Simulation summary

Crystal; Symmetry; Theory; Calculated smallest direct gap [eV]
Mg3ZnO4; Cmmm; HSE06@PBE; 5.357